First-principles data

With r2SCAN+U, we obtain for LiWF4 (Cmmm, no. 65) a magnetic moment per atom of 0.50 Bohr magnetons per atom. Calculations on Gd2CI (P6_3/mmc, no. 194) with r2SCAN yield a magnetic moment per atom of 3.69 Bohr magnetons per atom.